Calculated properties

HSE06 predicts that a neutral Ag vacancy (next to 6 Ag and 8 Ca) in Ca4Ag3Ge (space group R-3m) (32-atom cell, from the pure elements) (remark: doubtful: it includes the strain energy of another functional's geometry) has an E_f of 0.71 eV.